Simulation summary

NaO6OsSr2 in No. 14; r2SCAN; elastic constant (C11) 141 GPa; elastic constant (C12) 66.8 GPa; elastic constant (C13) 66.3 GPa; elastic constant (C22) 109 GPa; elastic constant (C23) 53.5 GPa; elastic constant (C33) 152 GPa
AuCd-type MoPt; r2SCAN; mean interband ε2 from 800 to 2500 nm 44
AgAsGe2O6 in No. 15; r2SCAN; mean Bader charge (Ag) 0.72 e; mean Bader charge (Ge) 2.51 e; mean Bader charge (As) 1.85 e; mean Bader charge (O) -1.26 e
YSc4O in Cmcm; r2SCAN; elastic constant (C11) 82.4 GPa; elastic constant (C12) 48.3 GPa; elastic constant (C13) 43.6 GPa; elastic constant (C22) 124 GPa; elastic constant (C23) 25.3 GPa; elastic constant (C33) 180 GPa
F5H8N in No. 88; r2SCAN+rVV10; mean Bader basin volume (N) 14.4 Å³; mean Bader basin volume (H) 1.8 Å³; mean Bader basin volume (F) 17.3 Å³
InS6Tb3 in No. 58; r2SCAN; nearest neighbours (In–S) 2.45 Å; nearest neighbours (Tb–S) 2.73 Å
CuPaTe4Tl in No. 11; r2SCAN+rVV10; magnetic moment 0.00 μB/atom
GaNa3P2 in No. 72; r2SCAN; gap slope with pressure 15.9 meV/GPa; theoretical gap slope with log volume -0.40 eV; hydrostatic bulk modulus 25.3 GPa
Y2Zn in No. 62; r2SCAN; permittivity at 633 nm (ε1) -4.4; permittivity at 633 nm (ε2) 18
BaPd2Sb2 in I4/mmm; r2SCAN+rVV10; interband ε2 (0.5 eV) 15; interband ε2 (0.75 eV) 11; interband ε2 (1 eV) 8.2; interband ε2 (1.25 eV) 9.1; interband ε2 (1.5 eV) 12; interband ε2 (2 eV) 13
SSi3Te4Y8 in No. 166; r2SCAN+rVV10; width of hyperbolic range 0.02 eV; mean interband ε2 from 800 to 2500 nm 4.3
CoNi3 in No. 129; r2SCAN; theoretical band gap 0.00 eV
CuPdY2 in No. 11; r2SCAN; states at the Fermi level per eV per atom of its element (Y 4d) 0.76; states at the Fermi level per eV per atom of its element (Pd 4d) 0.088; states at the Fermi level per eV per atom of its element (Cu 3d) 0.054
AuIKRb in No. 160; r2SCAN+rVV10 shifted to the HSE06 gap; onset of direct absorption at 1 per μm 3.43 eV; theoretical onset above band gap 0.13 eV; onset of direct absorption at 10 per μm 3.48 eV; direct absorption at 589 nm 0.00 per μm; efficiency of an ideal solar cell 0.5 μm thick by direct absorption 1.5 %
Y2AuGa3 in Fmmm; r2SCAN; absorption of a small sphere in water (400 to 700 nm) 18 μm²/μm³; absorption of a small sphere in water (700 to 1350 nm) 6.0 μm²/μm³
AlBLi2S4 in No. 82; r2SCAN; volume 17.4 Å³/atom